{"compound": "underdense amorphous InGaZnO₄ of density 5.24 g/cm³", "system": "O atom (bonded to 2 Ga and 1 Zn; 2.82 Å from the defect) at interstitial H (charge -1; as H on metal; nearest metals Ga at 1.6 Å, Zn at 1.7 Å, In at 3.3 Å, Ga at 3.4 Å and In at 3.4 Å)", "method": "r²SCAN", "remark": "such values missed their lab check; a learned potential made the glass; usually not the lowest form at this charge; the sign means little, as η is near 1", "nuclear quadrupole coupling constant C_Q of ¹⁷O [MHz]": 3.97, "quadrupole asymmetry parameter η": 0.90}